DFT results

Formula; Space group; Method; Remark; CBM effective mass [m0]
calcium hafnium manganese oxide (Ca₃HfMn₂O₉); P-3m1, #164; GGA-PBEsol; doubtful; 3.19
Al₃PAsSb; P3m1, #156; PBEsol+D3(BJ); -; 0.32